formula	space group	functional	result
Ag4InP10	R3m	r2SCAN meta-GGA	nearest neighbours (P–P) 2.19 Å; nearest neighbours (Ag–P) 2.45 Å; nearest neighbours (In–P) 2.69 Å
orthorhombic KCeNiS3	Cmcm	r2SCAN meta-GGA	nearest neighbours (Ni–S) 2.26 Å; nearest neighbours (Ce–S) 2.74 Å; nearest neighbours (K–S) 3.26 Å
CuIn4	P4/mmm	r2SCAN meta-GGA	nearest neighbours (Cu–In) 2.72 Å
FeCuGe4	I4/mcm	r2SCAN meta-GGA	nearest neighbours (Fe–Ge) 2.51 Å; nearest neighbours (Fe–Cu) 2.53 Å
rhombohedral K2GeTeO6	R3	r2SCAN meta-GGA	nearest neighbours (Ge–O) 1.91 Å; nearest neighbours (Te–O) 1.94 Å; nearest neighbours (K–O) 2.55 Å
trigonal CdRhIO6	P-31c	r2SCAN meta-GGA	nearest neighbours (I–O) 1.92 Å; nearest neighbours (Rh–O) 2.02 Å; nearest neighbours (Cd–O) 2.31 Å
triclinic Gd2Ge2O7 (gadolinium digermanate)	P-1	r2SCAN meta-GGA	nearest neighbours (Ge–O) 1.72 Å; nearest neighbours (Gd–O) 2.25 Å
trigonal SrSn2Se3	P-3m1	r2SCAN+rVV10	nearest neighbours (Sn–Se) 3.02 Å; nearest neighbours (Sr–Se) 3.09 Å
monoclinic CaCuN	C2/c	r2SCAN meta-GGA	nearest neighbours (Cu–N) 1.82 Å; nearest neighbours (Ca–N) 2.46 Å
tetragonal ScZrTi2Bi2	I4mm	r2SCAN meta-GGA	nearest neighbours (Ti–Ti) 2.91 Å; nearest neighbours (Ti–Bi) 2.94 Å; nearest neighbours (Zr–Bi) 2.97 Å; nearest neighbours (Sc–Bi) 2.98 Å
cubic Ti3VN4	Pm-3m	r2SCAN meta-GGA	nearest neighbours (Ti–N) 2.11 Å; nearest neighbours (V–N) 2.11 Å
monoclinic Ba2CuF7	C2/c	r2SCAN meta-GGA	nearest neighbours (Cu–F) 1.76 Å; nearest neighbours (Ba–F) 2.64 Å
monoclinic SrMgCo2F8	P2/m	r2SCAN+U	nearest neighbours (Mg–F) 1.98 Å; nearest neighbours (Co–F) 2.00 Å; nearest neighbours (Sr–F) 2.34 Å
monoclinic Fe6Co	C2/m	r2SCAN meta-GGA	nearest neighbours (Fe–Co) 2.44 Å; nearest neighbours (Fe–Fe) 2.46 Å
tetragonal Rb4PaO5	I4	r2SCAN meta-GGA	nearest neighbours (Pa–O) 2.09 Å; nearest neighbours (Rb–O) 2.82 Å
trigonal Ca2PtIn6	P-3m1	r2SCAN meta-GGA	nearest neighbours (Pt–In) 2.75 Å; nearest neighbours (Ca–In) 3.37 Å
Zr6RhBi2	P-62m	r2SCAN meta-GGA	nearest neighbours (Zr–Rh) 2.68 Å; nearest neighbours (Zr–Bi) 3.06 Å
orthorhombic Sr2Ni3Si2	Pmma	r2SCAN meta-GGA	nearest neighbours (Ni–Si) 2.25 Å; nearest neighbours (Sr–Ni) 2.88 Å; nearest neighbours (Sr–Si) 3.23 Å
orthorhombic Ni2CuGa	Pmmn	r2SCAN meta-GGA	nearest neighbours (Ni–Cu) 2.46 Å; nearest neighbours (Ni–Ga) 2.46 Å
monoclinic Li3Ti3VO8	C2/m	r2SCAN+U	nearest neighbours (Ti–O) 1.96 Å; nearest neighbours (Li–O) 2.10 Å; nearest neighbours (V–O) 2.10 Å
monoclinic K2Cu2HgCl6	C2/m	r2SCAN+rVV10	nearest neighbours (Cu–Cl) 2.20 Å; nearest neighbours (Hg–Cl) 2.65 Å; nearest neighbours (K–Cl) 3.08 Å
orthorhombic ScMnSi2	Pbam	r2SCAN meta-GGA	nearest neighbours (Mn–Si) 2.37 Å; nearest neighbours (Si–Si) 2.38 Å; nearest neighbours (Sc–Si) 2.73 Å
MgTi4Rh5	P4/mmm	r2SCAN meta-GGA	nearest neighbours (Ti–Rh) 2.60 Å; nearest neighbours (Mg–Rh) 2.76 Å
PrAlO3	Pm-3m	r2SCAN meta-GGA	nearest neighbours (Al–O) 1.88 Å; nearest neighbours (Pr–O) 2.66 Å